Simulation summary

Calculations on the reaction As-Se + HCl → As-Cl + H-Se of one molecule with one As-Se bond in As<sub>2</sub>Se<sub>3</sub> in the amorphous state (lowest located in a site search for this bond type) with r²SCAN on r²SCAN+rVV10 geometries (remark: barely checked against measurements; a learned potential made the glass; probably about 0.2 eV too low, to judge by coupled cluster on molecules; the attacked bond doesn't fully break) yield an E<sub>TS</sub> (vs. free gas + empty glass) of 0.59 eV.
Calculations on the reaction B-N + H2S → B-SH + H-N of one molecule with one B-N bond in sp²-bonded amorphous BN (at a typical 1.46 Å bond making B–N–B angles of 121° and 129°, target B bonded to 3 N, leaving N to 3 B) with r²SCAN on r²SCAN+rVV10 geometries (remark: barely checked against measurements; the glass is a bond-switching model; probably about 0.2 eV too low, to judge by coupled cluster on molecules) yield an E<sub>TS</sub> (vs. free gas + empty glass) of 1.71 eV and a barrier height from the molecule's lowest-energy configuration adjacent to the bond of 1.82 eV.
With r²SCAN on r²SCAN+rVV10 geometries, we obtain for the reaction Zr-O + H2 → Zr-H + H-O of one molecule with one Zr-O bond in Zr<sub>2</sub>Al<sub>2</sub>O<sub>7</sub> in the amorphous state (lowest located in a site search for this bond type) (remark: barely checked against measurements; a learned potential made the glass; probably about 0.2 eV too low, to judge by coupled cluster on molecules; the search is unsure in glasses with a metal) an E<sub>TS</sub> (vs. free gas + empty glass) of 1.15 eV.
Calculations on the reaction S-S + H2O → S-OH + H-S of one molecule with one S-S bond in GeS<sub>2</sub> in the amorphous state (at one 2.05 Å bond picked for a low product, with the attacked S bonded to 2 S, and the leaving S to 1 S and 1 Ge at an angle of 98° to the bond) with r²SCAN on r²SCAN+rVV10 geometries (remark: barely checked against measurements; a learned potential made the glass; probably about 0.2 eV too low, to judge by coupled cluster on molecules) yield an E<sub>TS</sub> (vs. free gas + empty glass) of 2.04 eV and a barrier height from the molecule's lowest-energy configuration adjacent to the bond of 2.30 eV.
With rev-vdW-DF2 on r²SCAN+rVV10 geometries, we obtain for the reaction La-O + NH3 → La-NH2 + H-O of one molecule with one La-O bond in La<sub>2</sub>Si<sub>2</sub>O<sub>7</sub> in the amorphous state (at one typical 2.68 Å bond of the attacked LaO7 unit, leaving-group O attached to 1 Si and 3 La, its other bonds at 88°, 102° and 105° to this one) (remark: barely checked against measurements; a learned potential made the glass; other bonds change too; probably about 0.2 eV too low, to judge by coupled cluster on molecules; the search is unsure in glasses with a metal; includes a lasting rearrangement of the glass; a higher saddle may lie on the way) an E<sub>TS</sub> (vs. free gas + empty glass) of 1.85 eV.
Calculations on the reaction Si-O + H2 → Si-H + H-O of one molecule with one Si-O bond in MgSiO<sub>3</sub> in the amorphous state (one typical bond, r(Si–O) = 1.73 Å, CN(attacked Si) = 4 O, CN(leaving O) = 2 Si + 1 Mg, θ at O = 94°, 158° relative to the bond) with rev-vdW-DF2 on r²SCAN+rVV10 geometries (remark: barely checked against measurements; a learned potential made the glass; other bonds change too; probably about 0.2 eV too low, to judge by coupled cluster on molecules; the search is unsure in glasses with a metal; a higher saddle may lie on the way) yield an E<sub>TS</sub> (vs. free gas + empty glass) of 2.72 eV and a barrier height from the molecule's lowest-energy configuration adjacent to the bond of 1.55 eV.
With r²SCAN+rVV10, we obtain for the reaction AsH2C(CH3)3(g) → AsHC(CH3)3* + H* (dissociative adsorption) at the two atoms of one dimer (bare As and bare As) on clean InAs(001)(2×4)-β2 (at a top dimer, A<sub>cell</sub> = 2.96 nm²) (remark: this method missed its lab check on barriers) a saddle-point energy relative to the separated reactants of 0.45 eV and an E<sub>a</sub>,rev (from an intermediate) of 1.40 eV.
With PBE0-D3(BJ) on r²SCAN+rVV10 geometries, we obtain for the reaction W-O + HCl → W-Cl + H-O of one molecule with one W-O bond in WO<sub>3</sub> in the amorphous state (lowest located in a site search for this bond type) (remark: barely checked against measurements; a learned potential made the glass; its cells are open ones, with large voids; probably about 0.2 eV too low, to judge by coupled cluster on molecules; the search is unsure in glasses with a metal; the molecule may have easier ways to react; the attacked bond doesn't fully break) an E<sub>TS</sub> (vs. free gas + empty glass) of 0.01 eV.
With PBE0-D3(BJ) on r²SCAN+rVV10 geometries, we obtain for the reaction Se-Se + HCl → Se-Cl + H-Se of one molecule with one Se-Se bond in GeSe<sub>2</sub> in the amorphous state (lowest located in a site search for this bond type) (remark: barely checked against measurements; a learned potential made the glass; probably about 0.2 eV too low, to judge by coupled cluster on molecules; the attacked bond doesn't fully break) an E<sub>TS</sub> (vs. free gas + empty glass) of 1.09 eV.
Calculations on the reaction Ti-O + NH3 → Ti-NH2 + H-O of one molecule with one Ti-O bond in TiSi<sub>2</sub>O<sub>6</sub> in the amorphous state (for one representative 1.79 Å Ti–O bond, attacked Ti coordinated by 5 O, leaving O by 2 Ti, Ti–O–Ti angle 120°) with PBE0-D3(BJ) on r²SCAN+rVV10 geometries (remark: barely checked against measurements; a learned potential made the glass; probably about 0.2 eV too low, to judge by coupled cluster on molecules; the search is unsure in glasses with a metal; the attacked bond doesn't fully break; a higher saddle may lie on the way) yield an E<sub>TS</sub> (vs. free gas + empty glass) of 1.07 eV.
Calculations on the reaction Ge-Ge + HCl → Ge-Cl + H-Ge of one molecule with one Ge-Ge bond in GeSe in the amorphous state (avg. over 3 typical bond sites) with r²SCAN+rVV10 (remark: barely checked against measurements; a learned potential made the glass; probably about 0.2 eV too low, to judge by coupled cluster on molecules; many such bonds gave no path; at some sites a higher saddle may lie on the way) yield an E<sub>TS</sub> (vs. free gas + empty glass) of 1.71 eV and a barrier height from the molecule's lowest-energy configuration adjacent to the bond of 1.47 eV.
Calculations on the reaction Si-O + H2S → Si-SH + H-O of one molecule with one Si-O bond in amorphous SiOCN with 11% H (modelled as Si40O40N18C10H14) (mean over 3 typical bonds) with rev-vdW-DF2 on r²SCAN+rVV10 geometries (remark: barely checked against measurements; the glass is a bond-switching model; probably about 0.2 eV too low, to judge by coupled cluster on molecules; at some sites the attacked bond doesn't fully break) yield an E<sub>TS</sub> (vs. free gas + empty glass) of 2.43 eV and a barrier height from the molecule's lowest-energy configuration adjacent to the bond of 2.34 eV.